1. α-cristobalite SiO2(101) with 4.9 single silanols per nm², surface O atom (bonded to Si, and to Al of the adsorbate; level with the adsorbate-free surface's top heavy atom) beside reacted Al(NMe2)3 (turned into C6H19AlN3 (with H from the slab, on O)), coverage 0.61 per nm²: HSE06 ΔSCF on r2SCAN+rVV10 geometries (remark: its lab check passed, but had no case like this; other products may be lower) EB(O 1s) (adsorbate-free surface E_vac = 0, calibrated to one experimental line) 536.69 eV, O 1s binding energy shift relative to the substrate peak -1.26 eV
2. Y3Pd2 (R-3, No. 148), relaxed using the r2SCAN functional: PBEsol + Boltzmann transport with a constant mean free path (remark: the same calculation in r2SCAN missed its lab check; a lower, magnetic state may exist) weak-field ordinary Hall coefficient at 295 K with the magnetic field along the a axis -2.10 ×10⁻¹⁰ m³/C, weak-field ordinary Hall constant at 295 K for a c-axis field (positive if hole-like) 1.37 ×10⁻¹⁰ m³/C, direction-averaged initial slope dρ_H/dB of the ordinary Hall resistivity at 295 K (negative if electron-like) -0.944 ×10⁻¹⁰ m³/C
3. lithium and zirconium co-doped GaN, hexagonal BN-like polymorph with planarity enforced, 2.08% and 4.17% of cation sites respectively, fully relaxed Ga45Zr2LiN48 supercell, one special quasi-random structure: LDA (remark: not checked against measurements) energy referenced to the wurtzite polymorph 404.9 meV per formula unit
4. wz-GaN:Mg,Si with 25% Mg and 25% Si as percentages of all cation sites, fully relaxed Ga24Mg12Si12N48 supercell, one special quasi-random structure: LDA (remark: not checked against measurements) ε⊥(0) relative to c at fixed strain 9.60, ε∥(0) for E ∥ c at fixed strain 10.48
5. molecule of O2 occupying an interstice in an amorphous oxide of Ga and Zn in the atomic ratio 2:1, charge 0, as a triplet O2 molecule, with O bonded to Zn at 2.34 Å, and O bonded to no metal: r2SCAN (remark: a learned potential made the glass) d_O–O 1.208 angstrom, highest harmonic wavenumber of the defect with the host atoms frozen 1557 1/cm, ⟨q_Bader⟩ of those O atoms -0.06 e
6. the aqueous cleavage of the Si-N bond of Si(NHSiH3)2F-NHSiH3 (a cluster model of silicon nitride) by acid hydrolysis with H3O⁺, 3 further explicit waters, etchant at 1 mol/L, associative path: PBE0-D3(BJ)/SMD//B3LYP-D4 (remark: this method missed its lab check; ωB97M-V's Si-N barriers are far below those from measured etch rates) overall free-energy barrier ΔG‡ (25 °C, largest climb from the reactants or any earlier minimum) 49.2 kJ mol⁻¹, log10 of the reaction rate per bond in 1/s from the Eyring equation at 25 °C with 1 M etchant 4.2
7. substitution of H2O in [HfF2(H2O)6]²⁺ by F⁻ to give [HfF3(H2O)5]⁺ in water: PBE0-D3(BJ)/SMD//B3LYP-D4 with no outer waters (remark: the same calculation in ωB97M-V/SMD missed its lab check; the method's mean absolute error on like measurements is 8.8 log units; a structure keeps a stray imaginary mode) base-10 logarithm of the binding constant K at 25 °C 23.5
8. gaseous V(OH)3⁻, quartet, anion of: trihydroxovanadium: B2GP-PLYP-D3(BJ)//ωB97X-D3(BJ) (remark: the doublet is spin-contaminated, so the true gap may differ much) ΔEel(quartet → doublet) 0.47 eV
9. monoclinic (P21/c) ZrO2 with Y on 6.25% and Si on 3.12% of cation sites and compensating vacancies on 1.56% of O sites, fully relaxed Zr29Y2SiO63 supercell, one special quasi-random structure: r2SCAN+rVV10 average clamped static dielectric constant 19.2, smallest principal value of εr^S (static) 16.6, second-largest principal static permittivity at constant strain 19.3, ε_max^S (static, largest principal value) 21.8
10. NiAl (Pm-3m), interstitial Br, under 1 bar each of HBr and H2, if no compound forms: r2SCAN (remark: not checked against measurements; the small cell strains the interstitial, raising its energy) log10 of the bromine solubility (atoms per host atom) at 100 °C -118.2, log10 of the bromine solubility (atoms per host atom) at 400 °C -67.6, log10 of the bromine solubility (atoms per host atom) at 800 °C -44.1
11. atomic Cl adsorbed on Al-terminated θ-CuAl2(001) precovered with 15.7 Al per nm², 1.46 nm² cell: RPBE//rev-vdW-DF2 (remark: the same calculation in rev-vdW-DF2 missed its lab check on clean surfaces; the surface itself rearranges) surface binding energy of the adsorbate, Eb (negative if bound) -3.61 eV, ΔE_ads relative to the clean surface (positive = weaker adsorption) -0.03 eV
12. scandium trialuminide (Pm-3m, No. 221), vacancy-mediated migration of silver, at an Al lattice site with a paired Al vacancy, rich limits bounded by the pure elements or by spontaneously forming vacancies, no competing compounds included: r2SCAN (remark: this method missed its lab check; diffusion in real samples may be far faster) Al-rich activation energy for diffusion via equilibrium vacancies 2.68 eV, Sc-rich activation energy for diffusion via equilibrium vacancies 2.03 eV
13. non-crystalline In–Ga–Zn oxide with [In]:[Ga]:[Zn] = 2:1:1, O atom (bonded to 3 In and 1 Zn at 2.10 to 2.15 Å), melt-quench model no. 7, without defects: HSE06 on r2SCAN geometries (remark: such values missed their lab check; a learned potential made the glass; the sign means little, as η is near 1) ¹⁷O quadrupole coupling constant (C_Q) 2.77 MHz
14. reaction Mo((CH3)3CN)2(N(CH3)2)2(NH)* → Mo((CH3)3CN)2(HN(CH3)2)(N(CH3)2)N* on Mo/N-terminated β-Mo2N(001): RPBE//rev-vdW-DF2 (remark: this method puts whole depositions too far uphill) reaction energy relative to isolated adsorbed species, without coadsorbate interactions 0.28 eV
15. O⁻ formation from gaseous Ni(O)H by electron-induced ion-pair dissociation, leaving NiH⁺: B2GP-PLYP-D3(BJ)//ωB97X-D3(BJ) (remark: not checked against measurements; a ground state's spin is unsure) thermochemical threshold at 0 K 9.89 eV
16. adsorbate-free Si(100) with tilted dimers in a p(2×2) arrangement, band of the C-H stretch of CH2 bonded to C and N (the higher in wavenumber of 2 such; 2 modes per cell) at the reacting site after the step Hf(NEtMe)4 → Hf(NEtMe)3* + NEtMe*, supercell cross-section 1.2 nm²: r2SCAN+rVV10 (remark: not checked against measurements; this method's intensities are noisy on Si and Ge, and weak ones by twofold or more; the product may have lower forms) infrared band strength per cell for out-of-plane polarisation 7.3 km/mol